DFT results

When the V_{Zr} defect in ZrHfO4 (Pc) (chemically ordered alloy, most stable configuration at every charge state) is calculated with HSE06 (remark: not checked against measurements), the P_min (q = -4, EF at VBM), lowest principal value of the elastic dipole tensor Pij (P > 0 for expansion) is 4.3 eV, the intermediate principal value of the elastic dipole tensor (positive = expansive) for charge state -4, Fermi level at the VBM is 19.3 eV and the largest principal value of the elastic dipole tensor in charge state -4 with the Fermi level at the VBM (positive for lattice expansion) is 19.8 eV.